[r²SCAN] tetragonal Pb2Fe2OS2F2 (I4/mmm) (remark: doubtful: the run may have ended in a false, metastable or unconverged electronic or spin state; without LO-TO splitting): highest optical phonon frequency at Γ = 527 cm⁻¹
[r2SCAN-L] Zn3Se2Te (P3m1): V/N = 24.9 Å^3/atom
[TASK] Ga2S3 (Imm2), +1% biaxial strain in the (001) plane: calculated minimum vertical band gap = 2.930 eV; vs experimental value: unstrained Ga2S3 (Cc): band gap = 3.2 eV
[HSE] orthorhombic Zr2CoSi2 (Immm), keeping the Zr2PdSi2 lattice (remark: without LO-TO splitting): highest optical phonon frequency at Γ = 352 cm⁻¹